Crystal & Method & Remark & Bond dissociation enthalpy at 298 K [kJ/mol] & ΔG_rxn at 298 K and 1 bar [kJ/mol] & ΔG_rxn at 500 K and 1 bar [kJ/mol] & ΔG_rxn at 700 K and 1 bar [kJ/mol] \\
\hline
gas-phase reaction CrO2Cl2 → CrOCl2 + O & ωB97M-V//PBE0-D3(BJ) & not checked against measurements; unsure, as CCSD(T) disagrees & 326.9 & 278 & 245 & 213 \\